First-principles data

Interstitial titanium in diamond-cubic germanium [Fd-3m] (at the measured lattice, charge +2, spin 1, about C3v symmetry, nucleus: Ge with 4 Ge at 2.44 to 2.45 Å, 6.19 Å from the atom with the most spin, mean of 6 alike) was studied in HSE06 (remark: the isotropic part lacks core polarization), where its isotropic ⁷³Ge hyperfine coupling a equals -1.44 MHz and its axial ⁷³Ge hyperfine coupling b (A∥ = a + 2b) equals -0.07 MHz.